Calculated properties

Task: estimate the PBEsol result for A15 Nb3Si.
Answer: net spin moment 0.00 Bohr magnetons per atom

Q: What does HSE06 give for Pa3LiO8 (space group C2)?
A: The net spin moment is 0.00 Bohr magnetons per atom.

Task: estimate the r²SCAN+rVV10 result for ordered Sn0.8Ge0.2Te0.8Se0.2 (space group R3m).
Answer: net spin moment 0.00 Bohr magnetons per atom

Task: estimate the r²SCAN result for IrCa3O6 (space group R-3).
Answer: net spin moment 0.00 Bohr magnetons per atom